First-principles data

formula	symmetry	system	functional	remark	cell spin magnetic moment [μ_B]	max. atomic spin moment m<sub>s</sub> [μ_B]
PtNi<sub>6</sub>	#166	substitutional palladium on the nickel site (site 3 of 3), Pd doping level: 4.17%	PBEsol	doubtful: differences from other cells or methods may come from unequal k-meshes, smearings or other settings	16.74	0.746
kieserite-type MgH<sub>2</sub>SeO<sub>5</sub>	#15	neutral magnesium-on-selenium antisite, 36-site supercell	r2SCAN	-	4	0.754
Zn<sub>6</sub>S<sub>5</sub>Se	#1	neutral vacant zinc site (site 4 of 6), 24-site supercell	LDA	doubtful	0.440	0.090
BaSrTi2O6	Pm	V substituting for Ti (site 2 of 2), 25% V	PBE	doubtful: the moment doesn't fit the electron count, so bands are partly filled on this k-mesh	0.868	0.637